Computed values

Compound  Symmetry  Method  Real part of the dielectric function at 633 nm  Im(ε) at 633 nm
La2Pd3Zn6  P-62m  r2SCAN meta-GGA  -12  18
TaAu$_4$Zn$_5$  #123  r2SCAN meta-GGA  -8.2  18
Mg$_4$AlB$_{10}$  #191  r2SCAN meta-GGA  -3.4  5.6
Sr3Al2TiO9  P-3m1  r2SCAN meta-GGA  1.7  0.76
Sc$_3$Au$_2$Zn  #123  r2SCAN meta-GGA  -2.3  9.2
LaHfNi$_2$Si$_2$  #164  r2SCAN meta-GGA  5.0  15
SrNiZn2  Cmcm  r2SCAN meta-GGA  -7.3  12
HfZrC  #12  r2SCAN meta-GGA  2.8  13
Y$_3$Pd$_2$Ge$_4$  #12  r2SCAN meta-GGA  -1.2  16
CaMgIn  I4/mmm  r2SCAN meta-GGA  -6.7  13
Sc$_2$RhGa$_2$  #12  r2SCAN meta-GGA  -4.3  18
Yb$_2$Co$_{12}$P$_7$  #174  r2SCAN meta-GGA  4.0  22
Pd$_3$Ge  #71  r2SCAN meta-GGA  -8.5  13
SrAu$_2$Zn  #166  r2SCAN meta-GGA  -11  9.8
Hg2InCl  Cmcm  r2SCAN+rVV10  26  20
rock-salt YbS  -  r2SCAN meta-GGA  1.9  4.5
W$_5$Rh$_6$Pt  #71  r2SCAN meta-GGA  -4.8  40
V$_4$Mo$_3$Ru  #123  r2SCAN meta-GGA  -0.45  32
Ce$_3$Ni$_6$Si$_2$  #229  r2SCAN meta-GGA  -5.6  28
PtRh$_3$Se$_8$  #12  r2SCAN+rVV10  5.7  16
Pd$_5$Se$_8$  #216  r2SCAN meta-GGA  -0.82  24
Y$_3$Cu$_{11}$  #71  r2SCAN meta-GGA  -7.5  13
LaRu$_2$GeAs  #107  r2SCAN meta-GGA  10  15
KSrPd4  F-43m  r2SCAN meta-GGA  -4.2  15